First-principles data

Calculations on antifluorite potassium sulphide with r²SCAN+rVV10 yield a nearest neighbours (K–S) of 3.19 Å.